Relaxed structures from a DFT study of these cases:
- solid Mo(C5H8N2)(CO)5 (C5H8N2 has SMILES Cn1[c-][n+](C)cc1); molecular crystal, hypothetical packing copied from the Cr analogue
- gaseous Mo(C5H8N2)(CO)5 (C5H8N2 has SMILES Cn1[c-][n+](C)cc1); hypothetical packing copied from the Cr analogue

They can include metastable forms, forms that only their symmetry keeps from distorting, and reference structures, such as a clean host or a free molecule. Many lattices were held, and may come from another functional.

The crystal (Mo(C5H8N2)(CO)5), relaxed in rev-vdW-DF2 with the lattice free:
{"group": "Cc", "cell": {"a": 19.217, "b": 10.318, "c": 13.503, "beta": 113.68}, "sites": [["C", "4a", 0.0408, 0.1825, 0.5556], ["C", "4a", 0.0412, 0.3531, 0.3835], ["C", "4a", 0.0502, 0.0889, 0.3659], ["C", "4a", 0.0828, 0.1811, 0.121], ["C", "4a", 0.1411, 0.2604, 0.9755], ["C", "4a", 0.162, 0.4262, 0.1547], ["C", "4a", 0.2126, 0.0475, 0.1266], ["C", "4a", 0.217, 0.2315, 0.3029], ["C", "4a", 0.2668, 0.2825, 0.802], ["C", "4a", 0.2721, 0.4977, 0.0364], ["C", "4a", 0.276, 0.0866, 0.9134], ["C", "4a", 0.3044, 0.2978, 0.1543], ["C", "4a", 0.3328, 0.0142, 0.9858], ["C", "4a", 0.3845, 0.1252, 0.2806], ["C", "4a", 0.3884, 0.1735, 0.9252], ["C", "4a", 0.4021, 0.4102, 0.1396], ["C", "4a", 0.4147, 0.2712, 0.7324], ["C", "4a", 0.4172, 0.4636, 0.8929], ["C", "4a", 0.4328, 0.3082, 0.2066], ["C", "4a", 0.4742, 0.0175, 0.0629], ["H", "4a", 0.0127, 0.48, 0.5212], ["H", "4a", 0.2064, 0.2605, 0.7765], ["H", "4a", 0.2147, 0.0766, 0.8832], ["H", "4a", 0.2236, 0.4496, 0.9733], ["H", "4a", 0.2506, 0.4362, 0.5815], ["H", "4a", 0.2786, 0.3783, 0.8405], ["H", "4a", 0.2802, 0.2833, 0.7302], ["H", "4a", 0.3029, 0.4449, 0.4989], ["H", "4a", 0.3311, 0.0717, 0.5309], ["H", "4a", 0.3443, 0.1239, 0.3197], ["H", "4a", 0.3764, 0.0369, 0.2312], ["H", "4a", 0.4288, 0.4879, 0.1132], ["H", "4a", 0.4429, 0.1266, 0.3428], ["H", "4a", 0.4674, 0.083, 0.5842], ["H", "4a", 0.4916, 0.2794, 0.2504], ["H", "4a", 0.4995, 0.0758, 0.1372], ["Mo", "4a", 0.1867, 0.2383, 0.139], ["Mo", "4a", 0.4753, 0.2973, 0.8932], ["N", "4a", 0.3107, 0.1831, 0.878], ["N", "4a", 0.3241, 0.4021, 0.1081], ["N", "4a", 0.3729, 0.2411, 0.2144], ["N", "4a", 0.4004, 0.0682, 0.9919], ["O", "4a", 0.0215, 0.1466, 0.1073], ["O", "4a", 0.0808, 0.1672, 0.6459], ["O", "4a", 0.0813, 0.4308, 0.3717], ["O", "4a", 0.0943, 0.0216, 0.3516], ["O", "4a", 0.1095, 0.2759, 0.8824], ["O", "4a", 0.147, 0.4668, 0.6662], ["O", "4a", 0.2248, 0.0615, 0.6184], ["O", "4a", 0.2269, 0.2362, 0.3937], ["O", "4a", 0.3819, 0.2526, 0.6398], ["O", "4a", 0.3873, 0.4377, 0.3911]]}

A free molecule (10 C, 8 H, 1 Mo, 2 N and 5 O atoms), relaxed in rev-vdW-DF2:
26
pbc="F F F"
H -1.025 -2.906 2.354
H 1.735 -2.795 2.052
H -2.879 -1.679 1.539
H -2.695 -1.035 -0.117
H -2.585 0.065 1.288
H 3.267 -1.434 0.867
H 2.789 0.28 0.7
H 2.679 -0.82 -0.705
O -2.257 2.778 0.918
O -0.473 3.796 -2.934
O 1.895 0.135 -3.17
O 2.176 2.955 0.433
O -2.539 -0.042 -2.685
C -1.498 2.201 0.25
C -0.358 2.878 -2.224
C 1.16 0.52 -2.353
C 1.339 2.314 -0.06
C -1.678 0.407 -2.042
C -0.4 -2.233 1.779
C 0.949 -2.179 1.631
C 0.061 -0.489 0.378
N -0.922 -1.204 1.014
N 1.212 -1.119 0.781
C -2.353 -0.942 0.921
C 2.563 -0.746 0.383
Mo -0.161 1.295 -1.001

A free molecule (10 C, 8 H, 1 Mo, 2 N and 5 O atoms), relaxed in rev-vdW-DF2:
26
pbc="F F F"
H 2.759 -0.007 2.712
H 2.175 2.582 1.887
H 2.167 -2.217 1.916
H 1.136 -2.43 0.474
H 0.384 -2.226 2.082
H 0.444 3.58 0.518
H -0.847 2.581 -0.205
H 0.702 2.793 -1.069
O -0.43 1.51 -3.37
O -3.302 -1.724 -3.078
O -2.17 -2.867 0.947
O 1.011 -2.589 -2.359
O -3.383 1.351 0.148
C -0.65 0.773 -2.496
C -2.505 -1.308 -2.335
C -1.753 -2.028 0.256
C 0.248 -1.861 -1.867
C -2.549 0.66 -0.278
C 2.052 0.363 1.978
C 1.764 1.629 1.579
C 0.417 0.218 0.389
N 1.231 -0.479 1.246
N 0.77 1.524 0.62
C 1.223 -1.923 1.44
C 0.235 2.684 -0.08
Mo -1.131 -0.59 -1.054
